transition-state theory on optB88-vdW//r2SCAN+rVV10 gives bis(2,4-dimethylpentadienyl)ruthenium adsorbed on a full inhibitor layer of acetic acid (bound by AcOH + OH* → C2H3O2* + H2O; 3.4 per nm²) on a-SiO2 with an OH site density of 4.1 sites/nm² (cell footprint 1.45 nm², gas pressure set to 10 Pa) (remark: not checked against measurements; one patch of a glass that a learned potential made; the slab has a lower form; with estimated vibrations) a log10 of the equilibrium fractional coverage by the intact molecule, ignoring reactions (250 °C) of -6.1.
transition-state theory on rev-vdW-DF2//r2SCAN+rVV10 predicts that tetrakis(dimethylamido)titanium adsorbed on a full inhibitor layer of butanethiol (bound by BuSH → C4H9S* + ½ H2; 5.7 per nm²) on bare Ru(0001) (1.57 nm² cell, gas at 10 Pa) (remark: not checked against measurements; with estimated vibrations) has a log10 of the equilibrium fractional coverage by the intact molecule, ignoring reactions (250 °C) of -10.7.